Calculated properties

Crystal	System	Functional	Remark	net atomic charge on the attacked Ti (Bader) [e]	AIM charge on the departing oxygen atom [e]	Partial charge (Bader) on the molecule's N [e]	Atoms-in-molecules (AIM) net charge of the transferred hydrogen [e]
TiO2 with an amorphous structure	reaction Ti-O + NH3 → Ti-NH2 + H-O of one molecule with one Ti-O bond, at one 1.79 Å bond picked for a low product, with the attacked Ti bonded to 5 O, and the leaving O to 2 Ti at an angle of 138° to the bond, in the product	r²SCAN+rVV10	a learned potential made the glass; other bonds change too; the attacked bond doesn't fully break	2.27	-1.26	-1.31	0.66